Calculated properties

Calculations on tetragonal Ag1 Pt1 (P4/mmm, tetragonal) with PBEsol yield a cell volume per atom of 15.7 Å^3/atom.